Calculated properties

Calculations on V2NiCu in P4/mmm with DFT (r2SCAN) yield a resistivity from phonons at 300 K (in the basal plane) of 17.29 μΩ cm, a resistivity from phonons at 300 K (along c) of 22.69 μΩ cm, an electron-phonon coupling constant λ of 0.484 and an electrons' mean free path at 300 K of 4.492 nm.

With PET-OMAD-S (machine-learned potential), we obtain for La₂PtSi₃ in Imm2 (remark: without LO-TO splitting) a highest zone-center phonon frequency of 411 cm⁻¹.

Calculations on Ti4NiPd in P4/mmm with MACE-MPA-0 (machine-learned potential) yield a volume of 15.4 Å³ per atom.

With AM05, we obtain for K₅H₄F in R3̄m an elastic Debye temperature of 316.0 K.